Calculated properties

Hf2Mn3Al (R-3m), (21-31) surface by r2SCAN → surface energy σ 2.24 J/m^2
LaPd5 (P6/mmm), (10-12) surface by r2SCAN → surface energy σ 1.57 J/m^2